Simulation summary

PBEsol run on Hf₃TiO₂ (C2/m) (remark: without LO-TO splitting) finished: top optical phonon = 474 cm-1
MACE-MPA-0 (machine-learned potential) run on TiReCo₄ (F4̄3m) (remark: without LO-TO splitting) finished: top optical phonon = 350 cm-1